First-principles data

When a surface O atom (bonded to Si; accepting an H bond from N, accepting an H bond from O; 0.4 Å below the adsorbate-free surface's top heavy atom) beside reacted HNMe2 (turned into C2H8N (with H from the slab, with no bond to the surface)) on amorphous SiO2 with 4.1 OH groups/nm² (coverage 0.69 per nm²) is calculated with PBEsol ΔSCF on r2SCAN+rVV10 geometries (remark: its lab check passed, but had no case like this; one small patch, and a learned potential made the glass; the surface is metastable, as it has a lower form; other products may be lower), the core-level O 1s binding energy (from the vacuum level of the adsorbate-free surface, calibrated to one measured line) is 536.23 eV and the core-level O 1s binding-energy shift (relative to the substrate's own line) is -1.93 eV.
We ran r²SCAN on an O atom (bonded to 1 In, 1 Ga and 1 Zn at 1.81 to 2.20 Å) in amorphous InGaZnO4 of low density (5.24 g/cm³) (defect-free, quenched sample 1) (remark: such values missed their lab check; a learned potential made the glass) and found that its quadrupole coupling C_Q of ¹⁷O is 3.36 MHz and its field-gradient asymmetry η is 0.68.
When the gas-phase reaction Mo(OMe)5 → MoH(OMe)4 + HCHO is calculated with ωB97M-V//PBE0-D3(BJ) (remark: not checked against measurements), the reaction enthalpy at 298 K is 189.9 kJ/mol, the Gibbs energy of reaction at 298 K and 1 bar is 141 kJ/mol, the Gibbs energy of reaction at 500 K and 1 bar is 106 kJ/mol and the Gibbs energy of reaction at 700 K and 1 bar is 73 kJ/mol.
We ran harmonic transition-state theory on r2SCAN+rVV10//rev-vdW-DF2 on the reaction CH3C(CH2)NCH* → CH2C(CH2)NCH* + H* on Si-terminated CoSi2(111) (remark: the same calculation in rev-vdW-DF2 missed its lab check on barriers) and found that its log10 of the forward rate constant in s⁻¹ (200 °C) is 1.3, its log10 of the forward rate constant in s⁻¹ (300 °C) is 3.1, its log10 of the forward rate constant in s⁻¹ (400 °C) is 4.4 and its log10 of the backward rate constant in s⁻¹ (300 °C, per site at unit coverages) is 3.0.
We ran ωB97X-D3(BJ) on gaseous PH2⁻ (singlet, anion of: phosphorus dihydride) and found that its harmonic wavenumber (mode 1 of 3 in ascending order) is 1103 cm-1, its harmonic wavenumber (mode 2 of 3 in ascending order) is 2330 cm-1 and its harmonic wavenumber (mode 3 of 3 in ascending order) is 2331 cm-1.
We ran LAK + Boltzmann transport with a constant mean free path on Ca2LiGe3 (Pnnm) (r2SCAN structure, axes c < a < b) (remark: the same calculation in r2SCAN missed its lab check; so anisotropic that a polycrystal's value can lie far from the mean; numerically unsure, as it hardly conducts in one direction) and found that its apparent carrier density from the size of the mean Hall coefficient at 295 K is 0.635 ×10²² cm⁻³.
We ran ωB97M-V/SMD//B3LYP-D4 on the second transition state in the aqueous oxidation of the Si-H bond of SiH2(SiH3)-H (a cluster model of silicon) by HO2⁻ (3 further explicit waters, etchant at 1 mol/L, multistep oxidation; at this point: H-O forms, Si-H breaks, O-O breaks and H transfer) and found that its Si-H Wiberg bond order (bond to the leaving group) is 0.51, its intrinsic atomic orbital charge on the central Si is 0.65 e and its intrinsic atomic orbital charge on the leaving H is -0.18 e.
When Cu_{C} in cubic diamond (carbon) (charge -1, spin 1, about C2v symmetry, nucleus: C with 3 C at 1.50 Å and 1 Cu at 1.81 Å, 1.81 Å from the atom with the most spin, mean of 2 alike) is calculated with r2SCAN on HSE06 geometries, the net spin on the atom (in its Voronoi cell) is 0.334 electrons.
We ran transition-state theory on ωB97M-V//r2SCAN+rVV10 on the reaction [C2H5O]* + MoO2Cl2 → Cl* + [C2H5O]MoO2Cl at a full inhibitor layer of ethanol (bound by EtOH + OH* → C2H5O* + H2O; 5.4 per nm²) on amorphous Al2O3 with 7.2 OH/nm² (1.11 nm² cell, gas at 10 Pa) (remark: not checked against measurements; an unconfirmed saddle; one patch of a glass that a learned potential made; the slab has a lower form; with estimated vibrations) and found that its Arrhenius activation energy of the reaction from the adsorbed state (400 °C) is 0.58 eV, its log10 of the rate constant of the reaction from the adsorbed state in s⁻¹ (400 °C) is 8.9, its log10 of the reverse rate constant in s⁻¹ (400 °C) is 10.6 and its log10 of the reaction probability per collision (400 °C) is -2.0.
When the surface reaction BHF_ads → BF_ads + H_ads on single-crystal Mo(110) is calculated with harmonic transition-state theory on r2SCAN+rVV10//rev-vdW-DF2 (remark: the same calculation in rev-vdW-DF2 missed its lab check on barriers), the log10 of the forward rate constant in s⁻¹ (200 °C) is 12.8, the log10 of the forward rate constant in s⁻¹ (300 °C) is 12.8, the log10 of the forward rate constant in s⁻¹ (400 °C) is 12.8 and the log10 of the backward rate constant in s⁻¹ (300 °C, per site at unit coverages) is 10.1.
We ran r2SCAN+SOC on OsHfP (P-62m) (r2SCAN structure) and found that its mean Fermi velocity is 3.52 ×10⁵ m/s.
We ran B2GP-PLYP-D3(BJ)//ωB97X-D3(BJ) on the polar dissociation of an isolated InFBr2 molecule to InFBr⁺ and Br⁻ by electron impact (remark: not checked against measurements) and found that its thermochemical threshold energy at 0 K is 8.22 eV.
We ran HSE06 on an ordinary bond between two Si atoms with extra O close to where SiO2 meets the (001) face of silicon (interface model 3) (1.6 Å into the Si from interface 1) (remark: one site in one model; one charge is only metastable; this method missed its lab check) and found that its transition level above valence band of Si (+1/0) is -1.24 eV.
We ran rev-vdW-DF2 on an ordered monolayer of the silanetriol C2H8O3Si (O-H* + R-Si(OH)3 → O-Si(OH)2R* + H2O, R = ethyl) on β-Si3N4(0001) with 6.0 OH and 6.0 NH per nm² (4 molecules per nm², 2 per cell) (remark: not checked against measurements; the silanes aren't cross-linked) and found that its reaction energy per molecule (from the uncoated surface and the gas, negative if favourable) is -0.65 eV and its reaction energy per area (from the uncoated surface and the gas, negative if favourable) is -2.6 eV/nm².
When Ge–Si bond cleavage in GeHF2-SiH3 (a cluster model of SiGe) by OH⁻ in aqueous solution (3 further explicit waters, etchant at 1 mol/L, associative path) is calculated with ωB97M-V/C-PCM//B3LYP-D4 (remark: this method missed its lab check; the change with temperature is unreliable; rough, as its top isn't a saddle; ωB97M-V's barriers for Ge and SiGe are far above those from measured etch rates), the log10 of the Eyring rate per bond in s⁻¹ (80 °C, 1 mol/L of etchant) is -5.6.
We ran PBEsol on B solute at the fcc Ir Σ3 (111)[1-10] STGB (coherent twin) (1.3 solute atoms per nm²) (remark: the same calculation in r2SCAN missed its lab check; the solute's site lies off the boundary plane) and found that its segregation energy from its most stable site in bulk Ir (negative if bound) (most stable site) is 0.01 eV.
We ran B2GP-PLYP-D3(BJ)//ωB97X-D3(BJ) on the appearance of P⁺ from gas-phase PS under electron impact (co-products: S + 2 e⁻) (remark: not checked against measurements) and found that its thermochemical threshold energy at 0 K is 14.73 eV.
When the gas-phase dissociative ionization e⁻ + SnMe3(OSiMe3) → SnMe3⁺ + OSiMe3 + 2 e⁻ is calculated with r2SCAN-D4//ωB97X-D3(BJ) (remark: not checked against measurements), the thermochemical threshold energy at 0 K is 10.51 eV.
We ran PBEsol on copper (Fm-3m) (under a constant hydrostatic pressure of 4 GPa, in tension along [100], other stresses relaxed, stress and strain counted from the hydrostatic state) and found that its true tensile stress (at 1% tensile strain) is 1.00 GPa, its true tensile stress (at 2.5% tensile strain) is 2.58 GPa, its true tensile stress (at 5% tensile strain) is 5.57 GPa and its true tensile stress (at 7.5% tensile strain) is 8.71 GPa.
We ran HSE06 on a F_{i}-N_{C} pair in 4H-silicon carbide (P63mc) (4H polytype, charge +1, spin 1/2, on the quasi-cubic site of C, about Cs symmetry, nucleus: Si with 4 C at 1.87 to 1.91 Å, 2.44 Å from the atom with the most spin) (remark: this charge is never the stable one; the isotropic part lacks core polarization) and found that its isotropic ²⁹Si hyperfine coupling a is -20.9 MHz and its axial ²⁹Si hyperfine coupling b (A∥ = a + 2b) is -0.28 MHz.
When AuMg3 (P63cm) (r2SCAN structure) is calculated with r2SCAN+SOC + Boltzmann transport with a constant mean free path (remark: the same calculation in r2SCAN missed its lab check; a component's sign depends on the scattering that is assumed; may not be converged), the ordinary weak-field Hall coefficient at 295 K (negative if electron-like) (field along a) is 1.53 ×10⁻¹⁰ m³/C, the ordinary weak-field Hall coefficient at 295 K (negative if electron-like) (field along c) is 1.64 ×10⁻¹⁰ m³/C and the ordinary weak-field Hall coefficient at 295 K (negative if electron-like) (averaged over directions) is 1.57 ×10⁻¹⁰ m³/C.
We ran CCSD(T)//ωB97X-D3(BJ) on the reaction CF2ClBr(g) + e⁻ → CFClBr⁺(g) + F(g) + 2e⁻ and found that its thermochemical threshold energy at 0 K is 12.96 eV.
We ran rev-vdW-DF2 on the band of the skeletal bend at N bonded to two C and Si (mixed with the motion of the slab's own bonds; one mode per cell) at the reacting site after the step Si-H* + Hf(NEtMe)4 → Si-NEtMe* + HfH(NEtMe)3 on dimerized Si(100) slab (2×1 reconstruction, one terminal H per dimer atom) (1.2 nm² cell) (remark: the product may have lower forms; less sure, as it couples to atoms that were held) and found that its harmonic wavenumber is 426 cm-1.
When [MoOF(OH)4]²⁻ dissolved in water (distorted octahedral, doublet) is calculated with B3LYP-D4/C-PCM with no outer waters, the highest harmonic wavenumber is 3806 cm-1.